Computed values

Compound & Case & Theory & Remark & Diffusion barrier [eV] & ΔVm (> 0 if the migration barrier rises under compression) [Å^3] \\
\hline
ferroelectric orthorhombic hafnium dioxide & Cr(i) migration, path: the lowest for long-range travel along one line, charge +3 & DFT (PBEsol) & not checked against measurements & 3.03 & -3.2 \\